First-principles data

## Cs2MnNp2S6 (space group C2/m)
r2SCAN+rVV10 results
mean Bader basin volume (Cs): 36.9 Å³
mean Bader basin volume (Mn): 12.4 Å³
mean Bader basin volume (Np): 19.0 Å³
mean Bader basin volume (S): 31.4 Å³

## Zn3CoAl8O16 (space group P-4m2)
r2SCAN+U results
mean Bader basin volume (Zn): 10.1 Å³
mean Bader basin volume (Co): 10.6 Å³
mean Bader basin volume (Al): 3.2 Å³
mean Bader basin volume (O): 12.4 Å³

## RbPbPS4 (space group Pnma)
r2SCAN+rVV10 results
mean Bader basin volume (Rb): 28.6 Å³
mean Bader basin volume (Pb): 23.5 Å³
mean Bader basin volume (P): 9.8 Å³
mean Bader basin volume (S): 30.7 Å³

## YbPdAl2 (space group Cmcm)
r2SCAN meta-GGA results
mean Bader basin volume (Yb): 16.5 Å³
mean Bader basin volume (Pd): 30.4 Å³
mean Bader basin volume (Al): 14.5 Å³

## Ni6SbTe2 (space group I4mm)
r2SCAN meta-GGA results
mean Bader basin volume (Ni): 11.7 Å³
mean Bader basin volume (Sb): 16.7 Å³
mean Bader basin volume (Te): 24.6 Å³

## C16H12BrNO (space group P-1)
r2SCAN+rVV10 results
mean Bader basin volume (C): 10.1 Å³
mean Bader basin volume (H): 6.3 Å³
mean Bader basin volume (O): 17.3 Å³
mean Bader basin volume (N): 12.6 Å³
mean Bader basin volume (Br): 37.8 Å³

## Rb4Ce3BiTe8 (space group R-3m)
r2SCAN+rVV10 results
mean Bader basin volume (Rb): 30.2 Å³
mean Bader basin volume (Ce): 23.1 Å³
mean Bader basin volume (Bi): 27.1 Å³
mean Bader basin volume (Te): 51.7 Å³

## Sr2CuZn3Sn4 (space group P-4m2)
r2SCAN meta-GGA results
mean Bader basin volume (Sr): 20.4 Å³
mean Bader basin volume (Cu): 18.7 Å³
mean Bader basin volume (Zn): 19.6 Å³
mean Bader basin volume (Sn): 29.9 Å³

## CaMn2C2 (space group I4/mmm)
r2SCAN meta-GGA results
mean Bader basin volume (Ca): 13.2 Å³
mean Bader basin volume (Mn): 9.8 Å³
mean Bader basin volume (C): 14.7 Å³

## Sr2In3Al (space group Cm)
r2SCAN meta-GGA results
mean Bader basin volume (Sr): 21.4 Å³
mean Bader basin volume (In): 34.5 Å³
mean Bader basin volume (Al): 25.2 Å³

## C13H15ClN2O6 (space group P21)
r2SCAN+rVV10 results
mean Bader basin volume (C): 8.4 Å³
mean Bader basin volume (H): 5.6 Å³
mean Bader basin volume (O): 16.0 Å³
mean Bader basin volume (N): 10.4 Å³
mean Bader basin volume (Cl): 30.3 Å³

## NaCu3V4O12 (space group Im-3)
r2SCAN meta-GGA results
mean Bader basin volume (Na): 7.3 Å³
mean Bader basin volume (Cu): 9.1 Å³
mean Bader basin volume (V): 6.5 Å³
mean Bader basin volume (O): 10.6 Å³

## BaPtWO6 (space group P312)
r2SCAN meta-GGA results
mean Bader basin volume (Ba): 25.9 Å³
mean Bader basin volume (Pt): 13.0 Å³
mean Bader basin volume (W): 8.8 Å³
mean Bader basin volume (O): 15.0 Å³

## Sr3PuN4 (space group Fmm2)
r2SCAN meta-GGA results
mean Bader basin volume (Sr): 17.7 Å³
mean Bader basin volume (Pu): 17.5 Å³
mean Bader basin volume (N): 17.4 Å³

## Ca2V3O8 (space group P63)
r2SCAN+U results
mean Bader basin volume (Ca): 12.7 Å³
mean Bader basin volume (V): 7.1 Å³
mean Bader basin volume (O): 14.4 Å³

## Sr4Cu3Mn2O4Se4 (space group C222)
r2SCAN meta-GGA results
mean Bader basin volume (Sr): 16.6 Å³
mean Bader basin volume (Cu): 14.0 Å³
mean Bader basin volume (Mn): 10.1 Å³
mean Bader basin volume (O): 13.2 Å³
mean Bader basin volume (Se): 28.1 Å³

## CaCrRhP2 (space group I-4m2)
r2SCAN meta-GGA results
mean Bader basin volume (Ca): 12.5 Å³
mean Bader basin volume (Cr): 11.4 Å³
mean Bader basin volume (Rh): 18.1 Å³
mean Bader basin volume (P): 18.7 Å³

## La2Co14B (space group P42/mnm)
r2SCAN meta-GGA results
mean Bader basin volume (La): 20.1 Å³
mean Bader basin volume (Co): 12.4 Å³
mean Bader basin volume (B): 8.8 Å³

## Ba2RhPt3Bi4 (space group P-4m2)
r2SCAN+rVV10 results
mean Bader basin volume (Ba): 26.4 Å³
mean Bader basin volume (Rh): 23.0 Å³
mean Bader basin volume (Pt): 26.7 Å³
mean Bader basin volume (Bi): 25.5 Å³

## monazite-type cerium arsenate
r2SCAN+U results
mean Bader basin volume (Ce): 17.2 Å³
mean Bader basin volume (As): 7.6 Å³
mean Bader basin volume (O): 14.3 Å³

## TaIr5Al4 (space group P4/mmm)
r2SCAN meta-GGA results
mean Bader basin volume (Ta): 13.1 Å³
mean Bader basin volume (Ir): 21.9 Å³
mean Bader basin volume (Al): 4.1 Å³

## Pd2ZnAl (space group Fm-3m)
r2SCAN meta-GGA results
mean Bader basin volume (Pd): 19.1 Å³
mean Bader basin volume (Zn): 11.1 Å³
mean Bader basin volume (Al): 6.8 Å³

## C20H14SSe (space group P-1)
r2SCAN+rVV10 results
mean Bader basin volume (C): 10.7 Å³
mean Bader basin volume (H): 6.7 Å³
mean Bader basin volume (Se): 30.4 Å³
mean Bader basin volume (S): 27.4 Å³

## RaGeO3 (space group P212121)
r2SCAN meta-GGA results
mean Bader basin volume (Ra): 29.9 Å³
mean Bader basin volume (Ge): 8.1 Å³
mean Bader basin volume (O): 17.5 Å³

## C5H7NO5S (space group P21/c)
r2SCAN+rVV10 results
mean Bader basin volume (C): 7.7 Å³
mean Bader basin volume (H): 6.0 Å³
mean Bader basin volume (O): 17.0 Å³
mean Bader basin volume (N): 10.0 Å³
mean Bader basin volume (S): 5.8 Å³

## SrCoCmO4 (space group I4mm)
r2SCAN+U results
mean Bader basin volume (Sr): 15.2 Å³
mean Bader basin volume (Co): 7.0 Å³
mean Bader basin volume (Cm): 16.8 Å³
mean Bader basin volume (O): 11.8 Å³

## orthorhombic nickel arsenate
r2SCAN+U results
mean Bader basin volume (Ni): 8.5 Å³
mean Bader basin volume (As): 7.6 Å³
mean Bader basin volume (O): 12.0 Å³

## Sb3SeBr4Cl3 (space group P3m1)
r2SCAN+rVV10 results
mean Bader basin volume (Sb): 20.4 Å³
mean Bader basin volume (Se): 33.8 Å³
mean Bader basin volume (Br): 36.7 Å³
mean Bader basin volume (Cl): 32.7 Å³

## TiNb2Te6 (space group C2/m)
r2SCAN+rVV10 results
mean Bader basin volume (Ti): 10.9 Å³
mean Bader basin volume (Nb): 15.6 Å³
mean Bader basin volume (Te): 33.9 Å³

## Y2MnGaC (space group P4/mmm)
r2SCAN meta-GGA results
mean Bader basin volume (Y): 15.9 Å³
mean Bader basin volume (Mn): 17.0 Å³
mean Bader basin volume (Ga): 31.5 Å³
mean Bader basin volume (C): 15.5 Å³

## Ti2Pt3Zn (space group C2/m)
r2SCAN meta-GGA results
mean Bader basin volume (Ti): 9.4 Å³
mean Bader basin volume (Pt): 19.8 Å³
mean Bader basin volume (Zn): 11.3 Å³

## C6H4Ag2N2O5 (space group P21/c)
r2SCAN+rVV10 results
mean Bader basin volume (Ag): 19.4 Å³
mean Bader basin volume (C): 6.8 Å³
mean Bader basin volume (O): 14.9 Å³
mean Bader basin volume (N): 12.2 Å³
mean Bader basin volume (H): 3.5 Å³